a-In–Ga–Zn–O with cation ratio In:Ga:Zn = 3:1:1, O atom (bonded to 3 In and 1 Ga at 1.99 to 2.28 Å), melt-quench model no. 2, without defects by r²SCAN with semicore states (remark: such values missed their lab check; a learned potential made the glass) → quadrupole coupling C_Q of ¹⁷O 2.02 MHz
amorphous InGaZnO4 bearing 6.9 OH groups per square nanometer, N atom (bonded to 2 C and Hf, and to Ga of the surface) of intact adsorbed HfCp(NMe2)3, adsorption density 0.86 nm⁻² by PBEsol ΔSCF on r²SCAN+rVV10 geometries (remark: not checked against measurements; one small patch, and a learned potential made the glass; the surface is metastable, as it has a lower form) → core-level N 1s binding-energy shift (relative to N bonded to 2 C and Hf in gaseous HfCp(NMe2)3) 0.21 eV
Sb_4 on NH-terminated TiN(111), NH filling every site of the next N layer, lowest-energy structure found, unreacted with the surface by DFT (PBEsol) (remark: the same calculation in r2SCAN+rVV10 missed its lab check; an idealized termination) → binding energy per atom against isolated adatoms (positive if bound) 2.33 eV, energy to detach one atom as an isolated adatom 3.55 eV, binding energy per atom against free atoms (positive if bound) 2.69 eV, energy to split into adsorbed clusters of 2 and 2 atoms 2.97 eV
Si0.5Ge0.5(100)-(2×1), with one H on each dimer atom, reaction Si-H* + Hf(NMe2)4 → Si-Hf(NMe2)3* + HNMe2 (Hf(NMe2)4 = tetrakis(dimethylamido)hafnium), 1.22 nm² cell, gas at 10 Pa by transition-state theory on optB88-vdW//r²SCAN+rVV10 (remark: r2SCAN+rVV10 missed its lab check on sticking probabilities; a lower path may exist; one random arrangement of the alloy; with estimated vibrations) → log10 of the rate constant of the reaction from the adsorbed state in s⁻¹ (250 °C) 7.1
first-order saddle point along the gas-phase oxidative-addition pathway from PtCl2(CO) + NH3 to PtH(NH2)Cl2(CO), singlet-state reaction by ωB97X-D3(BJ) → N-H distance (breaking bond) 1.86 Å, N-H Mayer bond order (breaking bond) 0.26, Pt-N distance (forming bond) 1.95 Å, Pt-N Mayer bond order (forming bond) 0.83, Pt-H distance (forming bond) 1.55 Å, Pt-H Mayer bond order (forming bond) 0.77
tetragonal (P42/nmc) ZrO2 with Pb on 9.38% of the cation sites and compensating vacancies on 4.69% of the O sites, stress-free, one quasi-random Zr29Pb3O61 cell by DFT (PBEsol) (remark: not checked against measurements; the tetragonal cell is distorted, and is tetragonal only on average) → mean optical permittivity 5.71
monoclinic (P21/c) HfO2 with Y on 6.25% of the cation sites, compensating vacancies on 1.56% of the O sites and uncompensated vacancies on 1.56% of the O sites, stress-free, one quasi-random Hf30Y2O62 cell by r2SCAN meta-GGA (remark: not checked against measurements) → energy relative to the polar Pca21 phase -44.6 meV per formula unit
OSG network (SiCOH) of composition Si27C18O45H54 with 1.5 silicon atoms per CH3 group, reaction Si-O + CH3OH → Si-OCH3 + H-O of one molecule with one Si-O bond, for cleavage of one 1.63 Å bond selected for a low transition-state energy, where the attacked Si has 4 O neighbors and the departing O has 2 Si neighbors, with an Si–O–Si angle of 134° by r²SCAN on r²SCAN+rVV10 geometries (remark: barely checked against measurements; the glass is a bond-switching model; probably about 0.2 eV too low, to judge by coupled cluster on molecules) → transition-state energy (relative to the free gas and the empty glass) 1.15 eV, activation barrier (from the molecule's lowest state beside the bond) 1.37 eV